| Formula | Case | Theory | Remark | Result |
|---|---|---|---|---|
| Si(111)–OH at 100% coverage of the Si atop sites | band of the Si-O stretch of OH bonded to Si (the higher in wavenumber of 2 such; one mode per cell) at the reacting site before the step O-H* + HfCl4 → O-HfCl3* + HCl, cell covering 1.2 square nanometres | rev-vdW-DF2 | not checked against measurements; an idealized termination | infrared intensity (per cell, field normal to the surface) 270 km/mol |
| clean Cu(111) | C atom (bonded to 3 H and C; one of 3 alike) of intact adsorbed AsH2(tBu), at a coverage of 1.14/nm² | r²SCAN ΔSCF on r²SCAN+rVV10 geometries | not checked against measurements | initial-state part of the C 1s shift (relative to C bonded to 3 H and C in gaseous AsH2(tBu), after adding the adsorbate-free surface's work function) 1.19 eV |